Simulation summary

When Ge2Se3 (P-31m) is calculated with HSE, the calculated least direct gap is 1.30 eV.
When AgIn2SbTe2 (I-4m2) is calculated with HSE, the calculated least direct gap is 0.49 eV and the calculated band gap with spin-orbit coupling is 0.26 eV.
When Ruddlesden–Popper Ca3Mn2O7 (Cmc21) is calculated with HSE06, on the structure from r²SCAN, the electronic permittivity is 5.54.
When Hf3Zr6N (Cmc21) is calculated with r²SCAN, the magnetic moment is 0.00 μB per atom.
When K4Nb2O7 (20-1) (C2/m) is calculated with r²SCAN (remark: may be polar), the surface energy is 0.51 J/m².
When perovskite NdMnO3 is calculated with r²SCAN+U, the energy of a vacancy of O in a face is 3.65 eV.
We ran r²SCAN on Ta3Cr8Al (P3m1) and found that its density is 10.18 g/cm³, its energy above competing phases is 148 meV/atom, its cohesive energy is 4.54 eV/atom and its states at Fermi level is 0.51 per eV per atom.
When Y3Pd2 (R-3) is calculated with r²SCAN, the shear modulus is 9 GPa and the Young's modulus is 26 GPa.